Simulation summary

According to rev-vdW-DF2, an antiparallel heterobilayer of MgCl2 on ZrS2 undergoing interlayer sliding from AbC AcB to AbC BaC (sites lettered from the bottom, anions in capitals, strained to a common lattice) (remark: not checked against measurements; this method probably binds layers somewhat too strongly) has an interlayer binding energy per unit area for the AbC AcB stacking of 14.63 meV/Å², a sliding energy barrier per unit cell out of AbC AcB stacking of 14.99 meV per unit cell, an energy barrier per unit area for interlayer sliding away from AbC AcB stacking of 1.300 meV/Å² and a sliding energy barrier per unit cell out of AbC BaC stacking of 6.74 meV per unit cell.

At the rev-vdW-DF2 level, AbA/BaB/AbA-stacked 3-layer MoS2 (sites lettered from the bottom, anions in capitals) (remark: not checked against measurements; this method probably binds layers somewhat too strongly) shows an interlayer binding energy Eb per interface of 22.74 meV/Å².

At the rev-vdW-DF2 level, multilayer WS2 with 5 layers in AbA–BcB–AbA–BcB–AbA registry (sites lettered from the bottom, anions in capitals) (remark: not checked against measurements; this method probably binds layers somewhat too strongly) shows an interlayer binding energy Eb per interface of 22.55 meV/Å².

According to optB86b-vdW, an antiparallel heterobilayer of MgBr2 on HfSe2 undergoing interlayer sliding from AbC AcB to AbC BaC (sites lettered from the bottom, anions in capitals, strained to a common lattice) (remark: not checked against measurements; sensitive to the choice of valence shells) has an interlayer binding energy per unit area for the AbC AcB stacking of 18.30 meV/Å², a sliding energy barrier per unit cell out of AbC AcB stacking of 15.95 meV per unit cell, an energy barrier per unit area for interlayer sliding away from AbC AcB stacking of 1.301 meV/Å², a sliding energy barrier per unit cell out of AbC BaC stacking of 8.13 meV per unit cell and a peak sliding shear stress from the AbC AcB stacking configuration of 277 MPa.

According to rev-vdW-DF2, a bilayer of GaSe-type GaInS2 (S-Ga-In-S from the bottom) on SnSe2 sliding from AbC AccA to AbC BaaB stacking (sites lettered from the bottom, anions in capitals, strained to a common lattice) (remark: not checked against measurements; sensitive to the choice of valence shells) has an interlayer binding energy (in AbC BaaB stacking) of 15.97 meV/Å², a sliding barrier out of AbC BaaB stacking of 14.80 meV per unit cell, a sliding barrier per area (out of AbC BaaB stacking) of 1.194 meV/Å², a per-cell sliding energy barrier out of AbC AccA stacking of 14.61 meV per unit cell and a peak interlayer shear stress (out of AbC BaaB stacking) of 291 MPa.

At the optB86b-vdW level, a bilayer of SnSSe (Se-Sn-S from the bottom) on SnSSe (S-Sn-Se from the bottom) sliding from AbC AbC to AbC BcA stacking (sites lettered from the bottom, anions in capitals) (remark: not checked against measurements; sensitive to the choice of valence shells) shows a binding energy between the layers in AbC AbC stacking of 20.82 meV/Å², a ΔE_slide out of AbC AbC stacking of 28.87 meV per unit cell, an Eb per area for sliding from AbC AbC stacking order of 2.370 meV/Å², a sliding barrier starting from the AbC BcA stacking configuration of 7.45 meV per unit cell and a maximum lateral shear stress between the layers, starting from AbC AbC stacking of 451 MPa.

At the DFT (LDA) level, a 3-layer stack of α-In2Se3-type In2S3 (fourfold side up) in AcBbA BaCcB CbAaC stacking (sites lettered from the bottom, anions in capitals) (remark: not checked against measurements; rough, as the gap is nearly or fully closed; the LDA lacks long-range dispersion) shows an interlayer binding energy Eb per interface of 11.16 meV/Å².

According to rev-vdW-DF2, a bilayer of MoSiGeN4 (N-Ge-N-Mo-N-Si-N from the bottom) on WSi2N4 sliding from AbBcBbA BcCaCcB to AbBcBbA CaAbAaC stacking (sites lettered from the bottom, anions in capitals, strained to a common lattice) (remark: not checked against measurements; this method probably binds layers somewhat too strongly) has an interlayer binding energy (in AbBcBbA BcCaCcB stacking) of 22.44 meV/Å², a sliding barrier (out of AbBcBbA BcCaCcB stacking) of 14.28 meV per unit cell, a sliding barrier per area (out of AbBcBbA BcCaCcB stacking) of 1.920 meV/Å² and a sliding barrier (out of AbBcBbA CaAbAaC stacking) of 9.47 meV per unit cell.

At the DFT (LDA) level, an antiparallel bilayer of CdI2-type PbBr2 sliding from AbC AcB to AbC BaC stacking (sites lettered from the bottom, anions in capitals) (remark: not checked against measurements; the LDA lacks long-range dispersion) shows an energy per unit area required to separate the layers of 7.85 meV/Å².